Calculated properties

VLiCs2S4 [Fddd], p-type transport | r²SCAN + spin-orbit coupling | S (300 K, doping 1e+18 cm⁻³) 645 μV K⁻¹ | S (300 K, doping 1e+19 cm⁻³) 447 μV K⁻¹ | S (300 K, doping 1e+20 cm⁻³) 253 μV K⁻¹ | S (300 K, doping 1e+21 cm⁻³) 83 μV K⁻¹
AgCN4H4 [P-1], p-type transport | HSE06 + spin-orbit coupling | S (300 K, doping 1e+18 cm⁻³) 590 μV K⁻¹ | S (300 K, doping 1e+19 cm⁻³) 392 μV K⁻¹ | S (300 K, doping 1e+20 cm⁻³) 199 μV K⁻¹ | S (300 K, doping 1e+21 cm⁻³) 53 μV K⁻¹
TiGe2O6 [C2/c], electron carriers | r²SCAN + spin-orbit coupling | S (300 K, doping 1e+18 cm⁻³) -658 μV K⁻¹ | S (300 K, doping 1e+19 cm⁻³) -461 μV K⁻¹ | S (300 K, doping 1e+20 cm⁻³) -268 μV K⁻¹ | S (300 K, doping 1e+21 cm⁻³) -114 μV K⁻¹
BiGaO2S [P4mm], electrons | r²SCAN + spin-orbit coupling | S (300 K, doping 1e+18 cm⁻³) -355 μV K⁻¹ | S (300 K, doping 1e+19 cm⁻³) -169 μV K⁻¹ | S (300 K, doping 1e+20 cm⁻³) -48 μV K⁻¹
La11Y5O24 [C2], holes | HSE06 + spin-orbit coupling | S (300 K, doping 1e+18 cm⁻³) 565 μV K⁻¹ | S (300 K, doping 1e+19 cm⁻³) 368 μV K⁻¹ | S (300 K, doping 1e+20 cm⁻³) 189 μV K⁻¹ | S (300 K, doping 1e+21 cm⁻³) 68 μV K⁻¹
cubic BiNa3, electron carriers | HSE06 + spin-orbit coupling | S (300 K, doping 1e+18 cm⁻³) -77 μV K⁻¹ | S (300 K, doping 1e+19 cm⁻³) -53 μV K⁻¹ | S (300 K, doping 1e+20 cm⁻³) -56 μV K⁻¹
LiHSO4 [P21/c], electron carriers | HSE06 + spin-orbit coupling | S (300 K, doping 1e+18 cm⁻³) -427 μV K⁻¹ | S (300 K, doping 1e+19 cm⁻³) -234 μV K⁻¹ | S (300 K, doping 1e+20 cm⁻³) -80 μV K⁻¹
gamma-Ca2GeO4, p-type transport | HSE06 + spin-orbit coupling | S (300 K, doping 1e+18 cm⁻³) 717 μV K⁻¹ | S (300 K, doping 1e+19 cm⁻³) 518 μV K⁻¹ | S (300 K, doping 1e+20 cm⁻³) 321 μV K⁻¹ | S (300 K, doping 1e+21 cm⁻³) 131 μV K⁻¹
Mg3ZnO4 [Cmmm], holes | HSE06 + spin-orbit coupling | S (300 K, doping 1e+18 cm⁻³) 870 μV K⁻¹ | S (300 K, doping 1e+19 cm⁻³) 671 μV K⁻¹ | S (300 K, doping 1e+20 cm⁻³) 473 μV K⁻¹ | S (300 K, doping 1e+21 cm⁻³) 277 μV K⁻¹
Ag2SiP2 [I-42d], electron carriers | HSE06 + spin-orbit coupling | S (300 K, doping 1e+18 cm⁻³) -347 μV K⁻¹ | S (300 K, doping 1e+19 cm⁻³) -157 μV K⁻¹ | S (300 K, doping 1e+20 cm⁻³) -36 μV K⁻¹
LiErO2 [I41/amd], electrons | HSE06 | S (300 K, doping 1e+18 cm⁻³) -394 μV K⁻¹ | S (300 K, doping 1e+19 cm⁻³) -204 μV K⁻¹ | S (300 K, doping 1e+20 cm⁻³) -64 μV K⁻¹
Se [C2221], p-type transport | HSE06 + spin-orbit coupling | S (300 K, doping 1e+18 cm⁻³) 534 μV K⁻¹ | S (300 K, doping 1e+19 cm⁻³) 342 μV K⁻¹ | S (300 K, doping 1e+20 cm⁻³) 190 μV K⁻¹ | S (300 K, doping 1e+21 cm⁻³) 95 μV K⁻¹
Cs6OCl4 [R-3c], electron carriers | HSE06 + spin-orbit coupling | S (300 K, doping 1e+18 cm⁻³) -379 μV K⁻¹ | S (300 K, doping 1e+19 cm⁻³) -191 μV K⁻¹ | S (300 K, doping 1e+20 cm⁻³) -56 μV K⁻¹
HgTl2GeTe4 [I-42m], p-type transport | r²SCAN + spin-orbit coupling (remark: The undoped crystal's own electrons and holes change the coefficient by 10 μV/K or more up to 10¹⁹ per cm³ at 300 K, up to 10²⁰ at 600 K and up to 10²⁰ at 900 K, and the second set's often at heavier doping and lower temperature too. Those values, of which some even have their sign reversed, hang on the gap, and on giving electrons and holes the same relaxation time. r2SCAN usually makes a gap too narrow. HSE06 gives these bands a gap of 0.32 eV) | S (300 K, doping 1e+18 cm⁻³) -57 μV K⁻¹ | S (300 K, doping 1e+19 cm⁻³) 208 μV K⁻¹ | S (300 K, doping 1e+20 cm⁻³) 77 μV K⁻¹ | S (300 K, doping 1e+21 cm⁻³) 47 μV K⁻¹
GaZn3YBaO7 [P63mc], p-type transport | r²SCAN + spin-orbit coupling | S (300 K, doping 1e+18 cm⁻³) 750 μV K⁻¹ | S (300 K, doping 1e+19 cm⁻³) 552 μV K⁻¹ | S (300 K, doping 1e+20 cm⁻³) 354 μV K⁻¹ | S (300 K, doping 1e+21 cm⁻³) 159 μV K⁻¹
Ba2GeTe2Se2 [P21/m], p-type transport | HSE06 + spin-orbit coupling | S (300 K, doping 1e+18 cm⁻³) 409 μV K⁻¹ | S (300 K, doping 1e+19 cm⁻³) 220 μV K⁻¹ | S (300 K, doping 1e+20 cm⁻³) 79 μV K⁻¹ | S (300 K, doping 1e+21 cm⁻³) 18 μV K⁻¹
double perovskite Ba2NaIO6, p-type transport | r²SCAN + spin-orbit coupling | S (300 K, doping 1e+18 cm⁻³) 769 μV K⁻¹ | S (300 K, doping 1e+19 cm⁻³) 570 μV K⁻¹ | S (300 K, doping 1e+20 cm⁻³) 373 μV K⁻¹ | S (300 K, doping 1e+21 cm⁻³) 182 μV K⁻¹
Ca2PtO4 [Cmmm], electrons | r²SCAN + spin-orbit coupling | S (300 K, doping 1e+18 cm⁻³) -675 μV K⁻¹ | S (300 K, doping 1e+19 cm⁻³) -477 μV K⁻¹ | S (300 K, doping 1e+20 cm⁻³) -283 μV K⁻¹ | S (300 K, doping 1e+21 cm⁻³) -116 μV K⁻¹
Zn2SnSiAs4 [I-4], holes | HSE06 + spin-orbit coupling | S (300 K, doping 1e+18 cm⁻³) 443 μV K⁻¹ | S (300 K, doping 1e+19 cm⁻³) 258 μV K⁻¹ | S (300 K, doping 1e+20 cm⁻³) 111 μV K⁻¹ | S (300 K, doping 1e+21 cm⁻³) 41 μV K⁻¹
Ba3AlSb3 [Cmce], holes | HSE06 + spin-orbit coupling | S (300 K, doping 1e+18 cm⁻³) 467 μV K⁻¹ | S (300 K, doping 1e+19 cm⁻³) 279 μV K⁻¹ | S (300 K, doping 1e+20 cm⁻³) 133 μV K⁻¹ | S (300 K, doping 1e+21 cm⁻³) 37 μV K⁻¹
CsBrO3 [R3m], electron carriers | r²SCAN + spin-orbit coupling | S (300 K, doping 1e+18 cm⁻³) -498 μV K⁻¹ | S (300 K, doping 1e+19 cm⁻³) -302 μV K⁻¹ | S (300 K, doping 1e+20 cm⁻³) -132 μV K⁻¹ | S (300 K, doping 1e+21 cm⁻³) -56 μV K⁻¹
MoZnCa2O6 [P21/c], p-type transport | r²SCAN + spin-orbit coupling | S (300 K, doping 1e+18 cm⁻³) 739 μV K⁻¹ | S (300 K, doping 1e+19 cm⁻³) 542 μV K⁻¹ | S (300 K, doping 1e+20 cm⁻³) 356 μV K⁻¹ | S (300 K, doping 1e+21 cm⁻³) 197 μV K⁻¹
As2Te3O11 [P-1], p-type transport | r²SCAN + spin-orbit coupling | S (300 K, doping 1e+18 cm⁻³) 640 μV K⁻¹ | S (300 K, doping 1e+19 cm⁻³) 442 μV K⁻¹ | S (300 K, doping 1e+20 cm⁻³) 249 μV K⁻¹ | S (300 K, doping 1e+21 cm⁻³) 94 μV K⁻¹
PbFCl-type LaSF, electron carriers | HSE06 + spin-orbit coupling | S (300 K, doping 1e+18 cm⁻³) -395 μV K⁻¹ | S (300 K, doping 1e+19 cm⁻³) -205 μV K⁻¹ | S (300 K, doping 1e+20 cm⁻³) -64 μV K⁻¹